{"formula": "N vacancy with added OH near the interface of Si3N4 on the polar faces of GaN", "case": "interface 1 (Si₃N₄ on Ga-polar GaN(0001)), 1.4 Å into the GaN", "xc": "HISS", "remark": "one site in one model; a lower state of another sort isn't counted; the passivant doesn't stay bonded at the defect; not checked against measurements", "E_b (positive = bound) vs. free OH radical, E_F = E_CBM of GaN [eV]": 5.35}